According to DFT (LDA), tetragonal Pt5CuP in P4/mmm has a density of states within about 0.4 eV of the Fermi level of 0.743 states/eV per atom.
According to r²SCAN+SOC, Sc_{Al} (site 2 of 3) in orthorhombic FeAl6 in Cmcm (on 1 of 24 sublattice sites) has a density of states within about 0.4 eV of the Fermi level of 0.316 states/eV per atom.
At the DFT-PBEsol level, Os_{Fe} (next to 8 Fe) in D03 Fe3Ga in Fm-3m (on 1 of 24 sublattice sites) shows a density of states within about 0.4 eV of the Fermi level of 1.046 states/eV per atom, a spin polarisation near the Fermi level of -16.92 %, a net spin moment of the cell of 45.15 μB and a largest spin moment on one atom of 2.459 μB.
At the vdW-DF-cx level, monoclinic NbW3S3Se5 in Cm shows a density of states within about 0.4 eV of the Fermi level of 0.314 states/eV per atom.